First-principles data

Formula  Space group  Case  Functional  Result  expt.
hexagonal Nb2MoN3  P-6m2  substitutional S on the N site (S_N) (next to 3 Mo and 3 Nb), substitution level 1/12  GGA-PBEsol  N(E) within ~0.4 eV of E_F 0.341 states/eV per atom  -
tetragonal Sc2InN3(110) slab  I4/mmm  film thickness 6.8 Å  GGA-PBEsol  specific surface energy 1.15 J/m²  -
InN  F-43m  -  LDA  theoretical energy gap 0.00 eV  band gap = 0.61 eV (zincblende, direct)
rhombohedral InGaO3(10-11) slab  R-3  film thickness 8.6 Å  GGA-PBEsol  specific surface energy 1.65 J/m²  -
monoclinic TiSi2O6  C2  substitutional Nb on the Ti site (Nb_Ti), substitution level 1/4  PBE+U  total spin magnetic moment of the cell 1 Bohr magnetons; largest single-site spin moment (m_max) 0.680 Bohr magnetons  -
LiI  P63mc  (10-10) surface, 11.9 Å film  PBE+D2  electron affinity 2.18 eV  LiI (Fm-3m): electron affinity = 1.4 eV
HgZnTe2  R3m  (11-20) surface, 4.4 Å film  GGA-PBEsol  IP 5.22 eV  -
trigonal Hf2Nb3WN6  P3m1  neutral Nb vacancy (V_Nb) (site 2 of 3), 48-atom supercell, elemental reference states  PET-OMat-S (machine-learned potential)  E_form 0.77 eV  -